Simulation summary

Task: estimate the PBEsol result for a random distribution of F on the Si sublattice of orthorhombic TiSi₂ (space group Fddd) (concentration 18% on the silicon sublattice, 11.9 per 100 sites overall) (remark: the lattice partly rebuilt itself on relaxing).
Answer: typical nearest-neighbour F–F separation 2.48 Å, typical nearest-neighbor distance from F to Ti 2.01 Å, typical nearest-neighbor distance from F to Si 2.66 Å, typical nearest-neighbour Ti–Ti separation 3.05 Å, typical nearest-neighbor distance from Ti to Si 2.54 Å and typical nearest-neighbour Si–Si separation 2.47 Å